First-principles data

With r2SCAN with spin-orbit coupling, we obtain for NaCaLaH₆ (space group #174) a spin splitting at the bottom of the conduction band with the r2SCAN meta-GGA of 18 meV, a r²SCAN spin-splitting energy ΔE at the VBM of 0.000 meV, a r2SCAN Rashba coefficient αR at the valence band maximum of 0.02 eV Å and a r2SCAN VBM valley splitting of 0.000 meV. Calculations on Lu₂H₂OI₂ (space group #156) with r2SCAN with spin-orbit coupling yield a spin splitting at the bottom of the conduction band with the r2SCAN meta-GGA of 0.000 meV, a r²SCAN spin-splitting energy ΔE at the VBM of 44 meV, a Rashba parameter at the conduction band minimum (r2SCAN) of 0.01 eV Å and a r2SCAN VBM valley splitting of 0.000 meV. Calculations on zinc telluride (space group #181) with r2SCAN with spin-orbit coupling yield a spin splitting at the bottom of the conduction band with the r2SCAN meta-GGA of 0.000 meV, a single-axis spin fraction at the valence band edge in r²SCAN of 45 %, a r²SCAN spin-splitting energy ΔE at the VBM of 121 meV, a linear spin-splitting coefficient at the conduction band minimum (r2SCAN) of 0.05 eV Å and a linear spin-splitting coefficient at the valence band maximum (r2SCAN) of 0.45 eV Å. Calculations on Pt₄Se₃Br₂ (space group #119) with r2SCAN with spin-orbit coupling yield a spin splitting at the bottom of the conduction band with the r2SCAN meta-GGA of 10 meV, a single-axis spin fraction at the valence band edge in r²SCAN of 76 %, a r²SCAN spin-splitting energy ΔE at the VBM of 9 meV, a linear spin-splitting coefficient at the valence band maximum (r2SCAN) of 0.28 eV Å and a r2SCAN VBM valley splitting of 0.000 meV.